## single Ca atom on freestanding monolayer 1H-WSe2 with an O_Se substitutional defect in the upper face, deposited from above, final relaxed position
r2SCAN+rVV10 results
remark: the spin state depends on the k-mesh
Hirshfeld moment of Ca: 0.48 μB
net spin moment: 2 μB